Calculated properties

crystal & system & method & remark & result \\
\hline
Si(100)-(2×1), with one F on each dimer atom & one impact of a neutral 25 eV F atom, incident along the normal, aimed at a point 0.1 Å from the highest Si atom, on a line that passes 0.59 Å from F 1.5 Å above the top and 0.10 Å from Si at the top, slab at 0 K & r²SCAN molecular dynamics & one trajectory, not a mean & kinetic energy of the atoms that stay (at the run's end, after 468 fs) 8.00 eV; gain in potential energy (at the run's end, after 468 fs) 6.17 eV; energy carried off by the damping that stands for the surrounding solid (at the run's end, after 468 fs) 11.03 eV \\
α-quartz SiO2(0001) with 9.7 geminal silanols per nm², after 6.3 exchanges per nm² of OH for Cl & one impact of a neutral 50 eV Ar atom, incident along the normal, aimed at a point 0.1 Å from the highest Si atom, on a line that passes 1.97 Å from Cl 2.7 Å above the top and 1.32 Å from H 1.7 Å above the top, slab at 0 K & r²SCAN molecular dynamics & the total energy wasn't well conserved; one trajectory, not a mean & kinetic energy of the atoms that stay (at the run's end, after 543 fs) 7.31 eV; gain in potential energy (at the run's end, after 543 fs) 10.49 eV; energy carried off by the damping that stands for the surrounding solid (at the run's end, after 543 fs) 31.17 eV \\